| compound | space group | system | theory | remark | result |
|---|---|---|---|---|---|
| NiIrPt6 | I4/mmm | - | r²SCAN | - | quadrupole coupling size (Ir) 107 MHz; highest NQR line (Ir) 53.3 MHz |
| NbV2Ru3 | Pmma | - | r²SCAN | - | energy above hull 66 meV/atom |
| Hf2MnRu | P4/mmm | - | r²SCAN+SOC | - | magnetic anisotropy constant -0.35 MJ/m³; magnetic anisotropy energy -0.15 meV per magnetic atom |
| V2CSe2 | P-3m1 | - | r²SCAN | The state that began with all its spins parallel has lost its moments, and lies 0.8 meV per spin above this order in r2SCAN+rVV10, which is far less than parallel spins do in the model. So its spins don't follow the model, and none of these values can be relied on | Neel temperature 36 K; mean field temperature 54 K; Curie Weiss temperature -74 K; magnon bandwidth 274 meV; fastest magnon speed 180 km/s; slowest magnon speed 37 km/s |
| Ca4IrSb | C2/c | 193Ir Mössbauer spectrum | r²SCAN | - | isomer shift against Ir metal (Ir) 1.55 mm/s; quadrupole splitting (Ir) -4.87 mm/s; field gradient Vzz (Ir) -30.7 ×10²¹ V/m²; field gradient's asymmetry (Ir) 0.41 |
| PbBi6Te10 | R-3m | - | r²SCAN+rVV10 | - | vibrational free energy (50 K) 13 meV/atom; vibrational free energy (100 K) 3 meV/atom; vibrational free energy (200 K) -31 meV/atom; vibrational free energy (298 K) -78 meV/atom; vibrational free energy (600 K) -267 meV/atom; vibrational free energy (1000 K) -577 meV/atom |
| Nd2Sb | I4/mmm | - | r²SCAN+rVV10 | - | field gradient Vzz (Sb) 0.39 ×10²¹ V/m²; quadrupole coupling size (Sb) 5.18 MHz; highest NQR line (Sb) 1.55 MHz |
| ScIrPtZn | Pmmm | - | r²SCAN | - | quadrupole coupling size (Ir) 366 MHz; highest NQR line (Ir) 198 MHz; field gradient Vzz (Pt) 25.9 ×10²¹ V/m²; field gradient's asymmetry (Pt) 0.06 |
| AlN (aluminum nitride) | F-43m | aluminum-on-nitrogen antisite | r²SCAN with HSE06 band edges | further charges may be stable | transition level above valence band (+4/+3) 2.06 eV |
| Mg8Pt2Au | Immm | 197Au Mössbauer spectrum | r²SCAN | - | quadrupole splitting (Au) 1.68 mm/s; field gradient Vzz (Au) 13.8 ×10²¹ V/m²; field gradient's asymmetry (Au) 0.99 |
| BaRhIrB2 | I-4m2 | - | r²SCAN | - | field gradient Vzz (Ir) 32.7 ×10²¹ V/m²; field gradient's asymmetry (Ir) 0.00; quadrupole coupling size (Ir) 644 MHz; highest NQR line (Ir) 322 MHz |
| FeRh5Ga2 | I4/mmm | - | r²SCAN+SOC | - | orbital moments (spins along c, Fe) 0.056 μB; orbital moments (spins along a, Fe) 0.060 μB |
| K3Ta2AsSe11 | Cc | - | r²SCAN+rVV10 shifted to the HSE06 gap | - | direct absorption at 589 nm 7.7 per μm |
| RuRhPdPt | P4mm | - | r²SCAN | - | field gradient Vzz (Pt) 3.30 ×10²¹ V/m²; field gradient's asymmetry (Pt) 0.00 |
| Ba2CoPdN | P4/mmm | - | r²SCAN+SOC | - | magnetic anisotropy constant -0.48 MJ/m³; magnetic anisotropy energy -0.35 meV per magnetic atom |
| V8Fe | I4/mmm | - | r²SCAN | - | Curie temperature 246 K |
| Ba4HgIn | P4/mmm | - | r²SCAN | - | field gradient Vzz (Hg) 1.50 ×10²¹ V/m²; field gradient's asymmetry (Hg) 0.00; quadrupole coupling size (Hg) 14.0 MHz; highest NQR line (Hg) 7.02 MHz |
| VRhPt | Cmcm | - | r²SCAN | - | field gradient Vzz (Pt) -6.61 ×10²¹ V/m²; field gradient's asymmetry (Pt) 0.35 |
| Sr3Ta2O8 | C2/c | holes | r²SCAN+SOC | The holes are so heavy that they may hop rather than move in bands, which the calculation assumes | highest power factor over relaxation time (600 K) 6.7 ×10¹⁰ W/(m K² s); highest power factor over relaxation time (900 K) 6.7 ×10¹⁰ W/(m K² s) |
| BaNiNpO6 | C2 | - | r²SCAN+U | - | rms displacement at 298 K (Ba, a) 0.107 Å; rms displacement at 298 K (Ba, b) 0.113 Å; rms displacement at 298 K (Ba, c) 0.082 Å; rms displacement at 298 K (Ni, a) 0.084 Å; rms displacement at 298 K (Ni, b) 0.075 Å; rms displacement at 298 K (Ni, c) 0.100 Å |
| Ba3CaFe2O9 | P6_3/mmc | - | r²SCAN+SOC | - | magnetic anisotropy constant 0.020 MJ/m³; magnetic anisotropy energy 0.013 meV per magnetic atom |
| MnSn2I6 | P-31m | - | r²SCAN+SOC | - | orbital moments (spins along [0 −0.11 1], Mn) 0.028 μB |
| orthorhombic ZnSb (010)/tetragonal InGaAs2 (100) [zincblende (110)] heterojunction | - | - | r²SCAN+rVV10 with HSE06 band edges | this method missed its lab check | valence offset (film less substrate) 0.32 eV; conduction offset (film less substrate) 0.33 eV |
| Mg2MnNbO6 | P1 | - | r²SCAN+U | - | rms displacement at 298 K (Mg, a) 0.071 Å; rms displacement at 298 K (Mg, b) 0.071 Å; rms displacement at 298 K (Mg, c) 0.072 Å; rms displacement at 298 K (Mn, a) 0.057 Å; rms displacement at 298 K (Mn, b) 0.059 Å; rms displacement at 298 K (Mn, c) 0.056 Å |